Formula	Space group	Case	Method	Result
rhombohedral N₂V₃	R3̄c, No. 167	neutral native N interstitial, cell size N_atoms = 40	PBEsol+DMFT	largest paramagnetic-state d-shell local moment at long times 0.204 Bohr magnetons; instantaneous d-shell moment (maximum over sites) 1.779 Bohr magnetons
tetragonal AsNaO₄Zn	I4̄, No. 82	(100) face, 10.2 Å slab	DFT-r2SCAN	E_vac − E_VBM 7.2 eV